Computed values

Within r2SCAN meta-GGA, La3AuAl3Ge2 (P-62m) is found to have an interband ε_2 averaged over 800–2500 nm of 31. Within r2SCAN meta-GGA, Zr2FeCo3 (R-3m) is found to have an interband ε_2 averaged over 800–2500 nm of 44. Within r2SCAN meta-GGA, Ba2Ir2As2N (P-1) is found to have an interband ε_2 averaged over 800–2500 nm of 21. BaSr3Pd (Pm-3m) was studied in r2SCAN meta-GGA, where its interband ε_2 averaged over 800–2500 nm equals 24. Within r2SCAN meta-GGA, Ba5In5Si (P-6m2) is found to have an interband ε_2 averaged over 800–2500 nm of 24. Within r2SCAN meta-GGA, Rh1 Sc3 Si3 (C2/m, no. 12) is found to have an interband ε_2 averaged over 800–2500 nm of 31. Within r2SCAN meta-GGA, YZr3 (Pmmn) is found to have an interband ε_2 averaged over 800–2500 nm of 43. Within r2SCAN meta-GGA, Ru3 Ti2 Y1 (P4/mmm, no. 123) is found to have an interband ε_2 averaged over 800–2500 nm of 20. Within r2SCAN meta-GGA, C1 In1 Ta2 (P6_3/mmc, no. 194) is found to have an interband ε_2 averaged over 800–2500 nm of 26. Within r2SCAN meta-GGA, Ir5 Mo1 Nb4 (P4/mmm, no. 123) is found to have an interband ε_2 averaged over 800–2500 nm of 20. MgPd5Sb (P4/mmm) was studied in r2SCAN meta-GGA, where its interband ε_2 averaged over 800–2500 nm equals 31. Within r2SCAN meta-GGA, Al1 Ge2 Pd8 (Immm, no. 71) is found to have an interband ε_2 averaged over 800–2500 nm of 36. Within r2SCAN meta-GGA, Pd1 Zn2 Zr1 (Pmmn, no. 59) is found to have an interband ε_2 averaged over 800–2500 nm of 25. Cr1 Ru1 V2 (P4/mmm, no. 123) was studied in r2SCAN meta-GGA, where its interband ε_2 averaged over 800–2500 nm equals 30. Au3 Pd2 Zn4 (C2/m, no. 12) was studied in r2SCAN meta-GGA, where its interband ε_2 averaged over 800–2500 nm equals 25. Sr2Rh7P6 (P-421m) was studied in r2SCAN meta-GGA, where its interband ε_2 averaged over 800–2500 nm equals 24. Within r2SCAN meta-GGA, Mg5 Pd6 Sc1 (P2/m, no. 10) is found to have an interband ε_2 averaged over 800–2500 nm of 27. Ir3 La2 Si4 Ta1 (P-4m2, no. 115) was studied in r2SCAN meta-GGA, where its interband ε_2 averaged over 800–2500 nm equals 31. Cu3 Ir1 (P4/nmm, no. 129) was studied in r2SCAN meta-GGA, where its interband ε_2 averaged over 800–2500 nm equals 56. Within r2SCAN meta-GGA, Ca1 Sc1 Zn2 (P4/mmm, no. 123) is found to have an interband ε_2 averaged over 800–2500 nm of 16. Within r2SCAN meta-GGA, Mg1 Pd4 Sn1 (C2/m, no. 12) is found to have an interband ε_2 averaged over 800–2500 nm of 25. Al2 Hf1 Mn1 (Cmcm, no. 63) was studied in r2SCAN meta-GGA, where its interband ε_2 averaged over 800–2500 nm equals 28. Ca4 In3 Si1 (Pmm2, no. 25) was studied in r2SCAN meta-GGA, where its interband ε_2 averaged over 800–2500 nm equals 11. Within r2SCAN meta-GGA, La3 Si2 Zn4 (C2/m, no. 12) is found to have an interband ε_2 averaged over 800–2500 nm of 27. Co1 Ga1 Mg2 Sr1 (P4/mmm, no. 123) was studied in r2SCAN meta-GGA, where its interband ε_2 averaged over 800–2500 nm equals 17. Within r2SCAN meta-GGA, Cu1 Er1 Pb1 (P6_3mc, no. 186) is found to have an interband ε_2 averaged over 800–2500 nm of 13. Within r2SCAN meta-GGA, Ga2 Si1 Sr2 (C2/m, no. 12) is found to have an interband ε_2 averaged over 800–2500 nm of 17. Ga1 Pt12 Sn3 (P4/mmm, no. 123) was studied in r2SCAN meta-GGA, where its interband ε_2 averaged over 800–2500 nm equals 22. Within r2SCAN meta-GGA, B1 Hf1 (Cmcm, no. 63) is found to have an interband ε_2 averaged over 800–2500 nm of 8.9. Within r2SCAN meta-GGA, Ba2 P1 Pt8 (Amm2, no. 38) is found to have an interband ε_2 averaged over 800–2500 nm of 40. Na3PdAs3 (C2/m) was studied in r2SCAN meta-GGA, where its interband ε_2 averaged over 800–2500 nm equals 12. Within r2SCAN meta-GGA, Ru6 Sb1 Ti5 (Immm, no. 71) is found to have an interband ε_2 averaged over 800–2500 nm of 20.